## MgCd2STe2 in Imm2, (010) surface, 13.2 Å film
r2SCAN meta-GGA results
electron affinity χ: 3.84 eV

## AuNbS<sub>3</sub> in P2<sub>1</sub>/m, freestanding sheet, 1-layer slab
DFT-LDA results
electron affinity χ: 5.60 eV

## Y5AsSb4 in I4/mmm, (100) surface, 4.3 Å film
DFT (PBEsol) results
electron affinity χ: 3.78 eV

## ZrSnSe4, sheet
DFT (PBEsol) results
electron affinity χ: 5.46 eV